Crystal	Symmetry	System	Functional	Volume [Å³ per atom]
CoCu2	I4/mmm	-1% biaxial strain in the (110) plane	PBEsol	11.0